First-principles data

crystal & case & theory & remark & ΔE_vac (adsorbate-covered minus adsorbate-free surface) [eV] \\
\hline
Si0.5Ge0.5(100), with OH on each dimer's Si and H on its Ge, on alternate sides of the row & intact adsorbed AlCl3, coverage 0.82 per nm² & r2SCAN on r2SCAN+rVV10 geometries & one random arrangement of the alloy & 0.91 \\
(101̄0) surface of GaN with one NH₂ group bound to each outermost gallium atom and one hydrogen atom to each outermost nitrogen atom & adsorbed product of the step NH2* + H2S → SH* + NH3, at a coverage of 1.01/nm² & r2SCAN on r2SCAN+rVV10 geometries & the product may have lower forms & 0.42 \\
aminated monoclinic HfO₂(001) slab with 3.8 NH₂ and 3.8 OH per nm², both in bridge sites & intact adsorbed HfCl4, at a coverage of 0.95/nm² & r2SCAN on r2SCAN+rVV10 geometries & the surface is metastable, as it has a lower form & 1.53 \\
dried amorphous SiO₂ surface with strained, exposed Si and a free OH density of 1.4 nm⁻² & intact adsorbed O3, at a coverage of 0.69/nm² & r2SCAN on r2SCAN+rVV10 geometries & one small patch, and a learned potential made the glass; the surface is metastable, as it has a lower form & -0.17 \\
hydroxylated anatase TiO₂(001) surface (4.7 terminal OH/nm²) & adsorbed product of the step O-TiI3* + H2O → O-TiI2(OH)* + HI (earlier: TiI4 binds at O-H and loses I as HI), at a coverage of 0.78/nm² & r2SCAN on r2SCAN+rVV10 geometries & the real surface's full reconstruction is left out; the product may have lower forms & 0.46 \\
hydroxylated wurtzite ZnO(0001) (5.6 bridging OH/nm²) & intact adsorbed HCOOH, at a coverage of 0.92/nm² & r2SCAN on r2SCAN+rVV10 geometries & the slab has an unscreened polarization field; at best metastable, as a reacted form is lower; a bond of the surface opens & 1.00 \\